ordered Hf0.5Zr0.5O2 in #7, Mg_Hf–Ti_Hf complex, polar orthorhombic phase, Hf and Zr in alternate (001) planes, charge -1, spin 1/2, about C1 symmetry, nucleus: O with 1 Mg at 2.10 Å, 1 Hf at 2.28 Å and 1 Zr at 2.29 Å, with the most spin
functional: PBEsol on HSE06 geometries
remark: this charge is never the stable one
isotropic ¹⁷O hyperfine constant A_iso: -25.0 MHz
anisotropic part b of the ¹⁷O hyperfine interaction (A∥ = a_iso + 2b): -93.7 MHz
e²qQ/h for ¹⁷O: -10.0 MHz
Voronoi spin population of the atom: 0.641 electrons

gas-phase dissociative electron attachment e⁻ + VCl3(SMe) → VCl2(SMe)⁻ + Cl
functional: CCSD(T)//ωB97X-D3(BJ)
remark: not checked against measurements; a large triples correction
thermochemical threshold at 0 K: 1.16 eV

(P + N)-doped rutile TiO2 (16-f.u. cell, 1 Ti replaced with P, 1 O replaced with N), lowest arrangement found, stress-free, space group Cm, the ideal rutile cell's axes a ≤ b
functional: GGA-PBEsol
remark: not checked against measurements; the rutile cell is partly reconstructed; the rutile cell can't hold a distortion that may lower it; the cell is polar, so this may be a frozen ferroelectric's response; undoped rutile TiO2 comes out much too soft; includes local shifts around the defects
point-charge polarization with formal ionic charges: 32.4 μC/cm²

reaction Al(CH3CH(CH2)CH3)3* → Al(CH3CH(CH2)CH3)2* + CH3CH(CH2)CH3* on Al-terminated RuAl(100) precovered with 1.2 dmbd per nm², 1.61 nm² cell, dmbd: 2,3-dimethylbutadiene
functional: harmonic transition-state theory on r²SCAN+rVV10//rev-vdW-DF2
remark: the same calculation in rev-vdW-DF2 missed its lab check on clean surfaces' barriers; may be too fast, as any rise to the separated fragments isn't counted
log10 k_fwd (s⁻¹) at 200 °C: -1.4
log10 k_fwd (s⁻¹) at 300 °C: 0.8
log10 k_fwd (s⁻¹) at 400 °C: 2.3

CH3 adsorbed on Si-terminated PtSi(011) (b < a < c) precovered with 17.7 Pt nm⁻², 1.58 nm² cell
functional: RPBE//rev-vdW-DF2
remark: the same calculation in rev-vdW-DF2 missed its lab check on clean surfaces
ΔE_ads (negative for stable adsorption): -1.72 eV
weakening of adsorption relative to the clean surface (positive if weaker): 0.93 eV

amorphous Ga-Zn mixed oxide with a molar Ga-to-Zn ratio of 1:1, O atom (bonded to 1 Ga and 2 Zn; 3.62 Å from the defect) at an O vacancy holding one H (charge +1; as H on metal; the missing O was bonded to 3 Ga; nearest metals Ga at 1.9 Å, Ga at 2.4 Å, Ga at 2.8 Å, Zn at 2.9 Å and Zn at 3.4 Å)
functional: r²SCAN
remark: such values missed their lab check; a learned potential made the glass
¹⁷O QCC (C_Q): -4.31 MHz
asymmetry parameter η of the electric field gradient tensor: 0.48

Si vacancy with added H near the interface of SiO2 on Si0.75Ge0.25(001) strained to Si, 3.5 Å into the Si0.75Ge0.25 from interface 1
functional: HSE
remark: one site in one model; a nearby site is lower; a lower state of another sort isn't counted; includes a wider rearrangement of the stack; the defect moves or rebonds away from this site; not checked against measurements
passivation energy referenced to molecular H2 (negative = exothermic, E_F at mid-gap of Si0.75Ge0.25): -1.42 eV

orthorhombic (Pca2_1) ZrO2(001) ferroelectric capacitor with Ti-terminated TiN(111) electrodes at zero bias, 8 cation planes thick, rock-salt TiN strained to fit the film, abrupt single-domain model, polarization counted from cubic fluorite, with 1 O added for each outermost cation at its top interface, polarized toward the top interface, at the interface that the polarization points toward
functional: r²SCAN+rVV10
remark: not checked against measurements; the film reconstructed here
number of contacts from film O to electrode Ti, normalized by interface area: 37.5 per nm²
min. contact length (film O to electrode Ti): 2.07 Å
average O(film)–Ti(electrode) contact distance: 2.19 Å
number of contacts from film Zr to electrode Ti, normalized by interface area: 22.5 per nm²
min. contact length (film Zr to electrode Ti): 3.02 Å
average Zr(film)–Ti(electrode) contact distance: 3.40 Å

m-hafnia, Sn_Hf–Y_Hf complex, charge 0, spin 1/2, about C1 symmetry, nucleus: Hf with 7 O at 2.00 to 2.32 Å, 2.16 Å from the atom with the most spin
functional: PBEsol on HSE06 geometries
Voronoi spin population of the atom: -0.010 electrons

subsurface interstitial N under the Al-terminated NiAl(100) surface, 1.5 N atoms/nm², most stable site up to 2.15 Å deep
functional: rev-vdW-DF2
N height above the topmost atoms of the clean surface: -1.60 Å
N–Al nearest-neighbour distance: 1.91 Å
N–Ni nearest-neighbour distance: 1.98 Å
AIM atomic charge q_N: -2.19 e

gaseous pyrrole, N atom (bonded to H and 2 C), isolated molecule
functional: all-electron r²SCAN ΔSCF on r²SCAN+rVV10 geometries
E_B(N 1s) − E_B(N 1s of N bonded to 3 H in gas-phase NH3): 0.66 eV

tetragonal zirconium trialuminide (Al3Zr) in #139, free-standing 0.81 nm diameter [100] nanowire, D023 structure, 12 atoms per repeat, as Al9Zr3, 300 K, current along the wire
functional: r²SCAN
remark: not checked against measurements; magnetic here, unlike the bulk, perhaps spuriously; functionals differ widely on its moments; its moments gain little, and may vanish with more k-points
conductance in the ballistic limit (Fermi energy shifted by -0.2 eV): 4.21 G₀
conductance in the ballistic limit (Fermi energy shifted by -0.1 eV): 4.00 G₀
conductance in the ballistic limit (Fermi energy shifted by +0.1 eV): 3.27 G₀
conductance in the ballistic limit (Fermi energy shifted by +0.2 eV): 3.80 G₀

Ta-site Li in amorphous Ta75Si25, mean over sites
functional: PBEsol on r²SCAN geometries
remark: not checked against measurements; a learned potential made the glass; sites were chosen for an easy hop of the host's atom
dopant–vacancy pair binding energy, adjacent Ta vacancy, positive if attractive: 0.15 eV
migration energy for exchange with a neighbouring Ta vacancy: 0.16 eV
ΔQ relative to Ta self-diffusion (ΔE_m − E_b, vacancy mechanism, E_b > 0 for attraction): -0.43 eV

gas-phase oxidative addition Rh(C2H4)2(acac) + CH4 → RhH(C2H4)2(acac)(CH3), acac: acetylacetonate
functional: ωB97M-V//ωB97X-D3(BJ)
remark: this method missed its lab check on transition metals' reaction enthalpies; a species has a lower, rearranged form
enthalpy change of the reaction at 298 K: 106.4 kJ/mol
reaction Gibbs free energy (T = 100 °C, p = 1 bar): 151.4 kJ/mol
reaction Gibbs free energy (T = 200 °C, p = 1 bar): 163.6 kJ/mol
reaction Gibbs free energy (T = 300 °C, p = 1 bar): 175.7 kJ/mol
reaction Gibbs free energy (T = 400 °C, p = 1 bar): 187.6 kJ/mol

polar orthorhombic HfO2 (space group 29) with cation-site Gd at 6.25% and compensating O vacancies on 1.56% of the O sublattice, clamped to the polar phase's (001) plane at -1% biaxial strain, in its own lowest orientation, one quasi-random Hf30Gd2O63 cell
functional: LDA
remark: not checked against measurements
shortest pseudocubic lattice parameter: 4.946 Å
median of the three pseudocubic lattice parameters: 5.065 Å
longest cell edge in the pseudocubic setting: 5.147 Å

clean Rh(111), ordered monolayer of the carboxylic acid C7HF5O2 (R-COOH → RCOO* + ½ H2, R = pentafluorophenyl), 4.02 molecules per nm², 2 per cell
functional: rev-vdW-DF2
remark: this kind of calculation missed its lab check; such tilts were far too large
tail tilt ⟨θ⟩ from the surface normal: 4.5 deg